Calculated properties

DFT (r2SCAN) run on Al7P2As3Sb2 [No. 160] finished: theoretical minimum direct band gap = 0.957 eV
hybrid DFT (HSE06) run on MgSnH6 [R-3] finished: theoretical minimum direct band gap = 1.946 eV, shear modulus (VRH average) = 23.53 GPa, E_VRH = 49.20 GPa, elastic modulus C11 = 41.92 GPa, elastic modulus C12 = -8.70 GPa, elastic modulus C13 = 12.06 GPa
hybrid DFT (HSE06) run on Cu2InAlSSe3 [No. 1] finished: theoretical minimum direct band gap = 1.688 eV, median optical transition energy = 6.230 eV
PBE0 run on Rb2SrCaAsP [No. 6], +1.5% axial strain in the [100] direction finished: theoretical minimum direct band gap = 2.594 eV
hybrid DFT (HSE06) run on Zn2SiO4-V [Imma], -2.4% biaxial strain in the (100) plane finished: theoretical minimum direct band gap = 4.562 eV; vs observed: unstrained Zn2SiO4 (willemite, R-3): band gap = 5.4 eV
mBJ run on Ca3WO6 [Fm-3m] finished: theoretical minimum direct band gap = 3.969 eV
mBJ run on Sn4S3Te [No. 38], +1.6% (100) biaxial strain, out-of-plane dimension fixed finished: theoretical minimum direct band gap = 0.304 eV
r²SCAN+D3(BJ) run on C13H10N4O5 [No. 5], under 1.5 GPa finished: theoretical minimum direct band gap = 1.985 eV
hybrid DFT (HSE06) run on La2Sc3LuO9 [P3m1], on the lattice of La2Y3LuO9 finished: theoretical minimum direct band gap = 4.940 eV
GFN1-xTB (tight binding) run on W3Se5Te [No. 8] (remark: doubtful: it relaxed to a cell whose proportions differ from the given one's by over 8%) finished: theoretical minimum direct band gap = 1.408 eV
r²SCAN+D3(BJ) run on S [Pnnm], at 4.5 GPa finished: theoretical minimum direct band gap = 2.123 eV
DFT (PBEsol) run on Sr2TeSeV4O16 [C2/m], at 3 GPa finished: theoretical minimum direct band gap = 1.538 eV